DFT results

HSE06 run on tetragonal MgBeZn2O4 (100) (space group I-42m, no. 121), 4.4 Å thick film finished: electron affinity = 4.83 eV